First-principles data

We ran GW (G0W0 from PBEsol) on TiGeO4 (No. 65) and found that its calculated bandgap is 2.9 eV.
We ran PBE on a 2D form of molybdenum trisulfide (uniaxial ε = +0.75% along the shortest lattice translation) (remark: doubtful: the cells may differ in a second way, such as a distortion that only some of them made, so their differences needn't come from the stated change) and found that its calculated bandgap is 1.1 eV.
We ran PBEsol on NaTaO3 (Cmcm) and found that its calculated bandgap is 3.7 eV. Experimentally, NaTaO3 (phase not stated) has a band gap of 4.0 eV (powder, NiO-loaded photocatalyst).
We ran HSE06 on BiSbTe3 (R3m) (+1.5% uniaxial strain along [11-20]) and found that its calculated bandgap is 0.3 eV.
When ordered Cs0.25K0.75HgSb (No. 10) ([100] axis strained uniaxially by +1.5%) is calculated with PBE, the calculated bandgap is 0.0 eV.
When Cd4HgS5 (P3m1) (P3m1 order with 10% unlike pairs) is calculated with HSE06@PBE, the calculated bandgap is 1.3 eV.
When carbon dioxide (No. 180) (under 12 GPa pressure) is calculated with HSE06, the calculated bandgap is 8.8 eV.
We ran WC on RhFe (Cmmm) and found that its calculated bandgap is 0.0 eV.